TASK run on Sr₂Ge₃O₈ (C2/m, no. 12) finished: theoretical band-gap energy = 4.81 eV
GGA-PBEsol run on NiZnSb (F-43m), (100) surface, no spin finished: WF = 4.38 eV